Simulation summary

According to RPBE//r²SCAN+rVV10, the reaction O-AlMeCl* + H2O → O-AlMe(OH)* + HCl (co-reactant's ligand exchange; following O-H* + AlMe2Cl → O-AlMeCl* + CH4; the grafted Al is bonded to one O and one OH of the surface) on OH-terminated α-cristobalite SiO$_2$(101) with 4.9 OH nm⁻² as single silanols (1.63 nm² cell) (remark: not checked against measurements; includes a rearrangement of the surface) has a reactant E$_{ad}$ (negative for exothermic adsorption) of -0.82 eV.